With r2SCAN+rVV10, we obtain for the (010) surface of Ge2TeS2 [Cc, monoclinic] a surface energy of 0.2 J/m².
With HSE06 hybrid DFT, we obtain for YAl3O6 [C2/c, monoclinic] a calculated least direct gap of 6.54 eV.
Calculations on V6Cr5Ru [Immm] with r2SCAN meta-GGA yield a bulk modulus of 150 GPa.
Calculations on ordered CaCdTe0.5Se1.5 [C2, monoclinic] with HSEsol (remark: without LO-TO splitting) yield a top optical phonon of 222 cm⁻¹.
With r2SCAN meta-GGA, we obtain for YPt2B2C [I4/mmm, tetragonal] a root-mean-square Fermi velocity of 5.69 10⁵ m/s, a plasma frequency along a of 4.98 eV, a plasma frequency along b of 4.98 eV and a plasma frequency along c of 5.16 eV.
Calculations on the (211) surface of pyrochlore La2Zr2O7 with r2SCAN meta-GGA yield a surface energy of 1.7 J/m².
With ensemble Monte Carlo (on r2SCAN's valleys corrected by HSE06, with an input set by hand), we obtain for BaYCuSe3 [Cmcm, orthorhombic] (bands: hse06, direction: fastest, kelvin: 300, field: 100, length: 50, mass: 0.44) (remark: with an input chosen by hand) a maximum drift velocity of electrons of 0.75 10⁷ cm/s, a field at which electrons reach 90% of their maximum velocity of 150 kV/cm, a field at the electrons' peak velocity of 190 kV/cm, a fall of the electrons' velocity between the field of its maximum and twice that field of 27 %, a drift velocity of electrons at 100 kV/cm of 0.46 10⁷ cm/s and a mean energy of electrons at 100 kV/cm of 0.066 eV.
With r2SCAN meta-GGA, we obtain for Sc2GaSi [P21/m, monoclinic] a volume of 19 Å³ per atom.
Calculations on MgTi4N5 [Immm, orthorhombic] with r2SCAN meta-GGA yield a volume of 10 Å³ per atom.
Calculations on Mg2VN3 [Cmc21, orthorhombic] with PBEsol, with the gap widened to HSE06's yield an electronic permittivity with the gap widened to HSE06's of 5.4 and a static permittivity with the gap widened to HSE06's of 11.7.
With r2SCAN meta-GGA, we obtain for D022 TaAl3 a bulk modulus of 143 GPa.
With r2SCAN+rVV10, we obtain for Ba3(AsO4)2 [R-3m, rhombohedral] a shear modulus of 40 GPa and a Young's modulus of 103 GPa.